First-principles data

- AsF₃ (trifluoroarsine) (space group P6₃/mmc, #194): r2SCAN average electron effective mass 1.58 m_e